First-principles data

With PBEsol, we obtain for tetragonal Pd-Zn compound Pd<sub>3</sub>Zn (I4/mmm, tetragonal) a lowest optical phonon at the zone centre (negative if imaginary) of 134.6 cm⁻¹. With PBEsol, we obtain for monoclinic barium antimonide BaSb (C2/m, monoclinic) a density of states within about 0.2 eV of the Fermi level of 0.261 states/eV per atom, a mean Fermi velocity of 2.775 10⁵ m/s, a shear modulus (Hill average) of 15.54 GPa, a Young's modulus (Hill average) of 40.02 GPa, a Poisson's ratio (Hill average) of 0.288 and a longitudinal speed of sound in a polycrystal of 3.041 km/s. Calculations on W3MoRu2 (Cmmm) with optB88-vdW yield a computed band gap of 0.0 eV. With optB88-vdW, we obtain for Ir5RhSi4 (C2/m) (+2.4% biaxial strain in the (001) plane) a density of states within about 0.2 eV of the Fermi level of 0.236 states/eV per atom. Calculations on trigonal titanium tin platinum telluride TiSnPtTe<sub>6</sub> (P3m1, trigonal) with r²SCAN+D3(BJ) (remark: without LO-TO splitting) yield a highest zone-center phonon of 248 cm⁻¹. With PET-OMAD-S (machine-learned potential), we obtain for LiIn2AsTe2 (I-4m2) (remark: without LO-TO splitting) a highest zone-center phonon of 341 cm⁻¹. With HSE06, we obtain for orthorhombic Rh-Cu-Zn compound Rh<sub>2</sub>CuZn<sub>3</sub> (Cmmm, orthorhombic) (at the lattice parameters of Rh<sub>2</sub>AgZn<sub>3</sub>) (remark: without LO-TO splitting) a highest zone-center phonon of 229 cm⁻¹. With PBEsol, we obtain for monoclinic titanium niobium nitride Ti<sub>2</sub>Nb<sub>2</sub>N<sub>3</sub> (C2/m, monoclinic) a lowest optical phonon at the zone centre (negative if imaginary) of 167.5 cm⁻¹, an electron-phonon coupling constant λ of 0.708 and an electrons' mean free path at 300 K of 3.191 nm. Calculations on SrAuSi (P63/mmc) with HSE12 yield a computed band gap of 0.0 eV. Calculations on orthorhombic Ca-Pd-Zn compound Ca<sub>2</sub>Pd<sub>2</sub>Zn (Immm, orthorhombic) with PET-OMAD-S (machine-learned potential) yield a formation energy of -0.7 eV per atom. With r²SCAN, we obtain for monoclinic Fe<sub>2</sub>Sb<sub>2</sub>O<sub>7</sub> (C2/m, monoclinic) (remark: not the ground state) a density of states within about 0.4 eV of the Fermi level of 0.241 states/eV per atom, a spin polarisation near the Fermi level of -85.79 %, a shear modulus (Hill average) of 25.80 GPa, a Young's modulus (Hill average) of 70.15 GPa, a largest spin moment on one atom of 3.606 μB and a Poisson's ratio (Hill average) of 0.359. Calculations on orthorhombic potassium thallium chloride K<sub>2</sub>TlCl<sub>3</sub> (Immm, orthorhombic) ((100)-plane biaxial strain: +1%) with r²SCAN yield a computed band gap of 4.4 eV.